Computed values

[r2SCAN+U] Hg2FeWO6 (P-1): density = 7.43 g/cm³, energy above competing phases = 65 meV/atom